AlCl3(ads) on freestanding ML-WS2, 0.72 intact molecules per nm²
functional: r2SCAN+rVV10
shortest adsorbate–surface Al–S distance: 2.58 Å
largest adsorption-induced change in Al-Cl bond length: 0.028 Å

AlMe2(OiPr) adsorbed on a free monolayer of MoS2, 0.72 intact molecules per nm²
functional: r2SCAN+rVV10
shortest adsorbate–surface Al–S distance: 2.81 Å
largest adsorption-induced change in Al-C bond length: 0.010 Å